Simulation summary

[r2SCAN+D4] hexagonal CsSrCO3F in P-6m2: formation energy = -2.63 eV per atom
[PET-OMat-S (machine-learned potential)] Ti4NiPd in P4/mmm: formation energy = -0.38 eV per atom
[PBEsol] Li2YSbTe3Se in Pm: formation energy = -0.95 eV per atom
[TM] W2Ta2S7Se in P3m1 (remark: doubtful: it includes the strain energy of another functional's geometry): formation energy = -0.98 eV per atom
[WC] triclinic In2AlGaSe4 in P1 (remark: doubtful: it includes the strain energy of another functional's geometry): formation energy = -0.51 eV per atom
[r2SCAN] hexagonal Zr4InB2S in P-6m2: formation energy = -0.97 eV per atom
[SevenNet-0 (machine-learned potential)] rhombohedral Sn3AsO4F3 in R3: formation energy = -1.72 eV per atom
[r2SCAN] orthorhombic Sr2AgGa3 in Pmm2: formation energy = -0.48 eV per atom
[LDA] trigonal In3Ga2AlSb6 in P3m1: formation energy = -0.10 eV per atom
[PBEsol] Rb2MgGeO4 in I-4: formation energy = -2.03 eV per atom
[PBEsol] orthorhombic Eu2Co4AsP3 in Amm2: formation energy = -0.95 eV per atom
[PBEsol] tetragonal LaNiCuSi2 in I-4m2: formation energy = -0.72 eV per atom
[LDA] cubic ZrRu2In in Fm-3m: formation energy = -0.37 eV per atom
[PET-OMAD-S (machine-learned potential)] tetragonal Ag2LaSi2 in P4/mmm: formation energy = -0.48 eV per atom
[r2SCAN+D3(BJ)] monoclinic In3Bi3S2Se2Te5 in Cm: formation energy = -0.42 eV per atom
[HSE06] orthorhombic CaMgPd2O6 in Amm2: formation energy = -1.34 eV per atom
[PBEsol] GaScInN3 in Imm2: formation energy = -0.64 eV per atom
[LDA] BaGe2Br6 in C2/m (remark: doubtful: it includes the strain energy of another functional's geometry): formation energy = -1.34 eV per atom
[LDA] LiInCu4 in F-43m (remark: doubtful: it includes the strain energy of another functional's geometry): formation energy = -0.09 eV per atom
[MS0] tetragonal NbPt4 in I4/m (remark: doubtful: it includes the strain energy of another functional's geometry): formation energy = -0.57 eV per atom
[vdW-DF-cx] tetragonal In2CdF4 in I4/mmm: formation energy = -2.05 eV per atom
[PET-OMAD-S (machine-learned potential)] trigonal ZrVMo in P3m1: formation energy = 0.07 eV per atom
[MS1] CuPtF6 in R-3 (remark: doubtful: it includes the strain energy of another functional's geometry): formation energy = -1.39 eV per atom
[PBEsol] orthorhombic AuSbS in Pmn2_1: formation energy = -0.11 eV per atom
[optB88-vdW] monoclinic Hg4STe3 in Cm: formation energy = -0.21 eV per atom
[PBEsol] Sn5S2SeTe2 in C2/m: formation energy = -0.37 eV per atom
[BEEF-vdW] tetragonal HfScCu in P4/mmm: formation energy = -0.10 eV per atom
[r2SCAN] Ca2HfZrGe2O10 in P-1: formation energy = -3.00 eV per atom
[SevenNet-l3i5 (machine-learned potential)] tetragonal LaAg2Ga2 in I4/mmm (remark: doubtful: it relaxed to a cell whose proportions differ from the given one's by over 8%): formation energy = -0.46 eV per atom
[HSE06] cubic MnGa12 in Im-3 (remark: doubtful): formation energy = 0.01 eV per atom
[SevenNet-l3i5 (machine-learned potential)] orthorhombic Sc3Hf2AlRh6 in Immm (remark: doubtful: it relaxed to a cell whose proportions differ from the given one's by over 8%): formation energy = -1.01 eV per atom
[LDA] trigonal ScAlWO6 in P312 (remark: doubtful: it includes the strain energy of another functional's geometry): formation energy = -3.12 eV per atom